Simulation summary

Task: estimate the r2SCAN+rVV10 result for the (010) surface of NbTe3 in Cmcm.
Answer: vacuum work function 5.01 eV